First-principles data

## CdGeBr4Cl2, two-dimensional crystal
GGA-PBEsol results
remark: doubtful: the cell and its end members may not have kept one structure
alloy formation energy referenced to the corresponding CdGeBr6 and CdGeCl6 sheets: 2.013 meV atom⁻¹

## CdGeBr2Cl4, two-dimensional crystal
GGA-PBEsol results
remark: doubtful: the cell and its end members may not have kept one structure
alloy formation energy referenced to the corresponding CdGeBr6 and CdGeCl6 sheets: 1.875 meV atom⁻¹